compound  space group  method  result
K3CaMn2Cl9  P-3m1  r2SCAN+U+rVV10  electric field gradient Vzz at Ca -0.39 ×10²¹ V/m²; quadrupole asymmetry parameter for calcium 0.00; magnitude of e²qQ/h at the Ca site 0.381 MHz; highest-frequency Ca NQR line 0.082 MHz; electric field gradient Vzz at Mn 0.127 ×10²¹ V/m²; quadrupole asymmetry parameter for manganese 0.00
InZrSe2  C2/m  r2SCAN+rVV10  absorption cross section per unit volume of a small sphere in water from 400 to 700 nm 19 μm²/μm³; absorption cross section per unit volume of a small sphere in water from 700 to 1350 nm 10 μm²/μm³
La2Pd4SbAs3  P-4m2  r²SCAN  mean atoms-in-molecules (AIM) basin volume for La 22.2 Å3; mean atoms-in-molecules (AIM) basin volume for Pd 19.4 Å3; mean atoms-in-molecules (AIM) basin volume for Sb 22.4 Å3; mean atoms-in-molecules (AIM) basin volume for As 20.3 Å3
Nb2RuZn3  P63/mmc  r²SCAN  ε′(633 nm) -1.7; absorptive part ε2 of the complex permittivity for 633 nm light 27